Calculated properties

## Na2Li2CaBi2 [No. 166]
r²SCAN results
E_form: -0.71 eV/atom

## MoW3Cr9 [No. 160]
PET-OMat-S (machine-learned potential) results
E_form: 0.09 eV/atom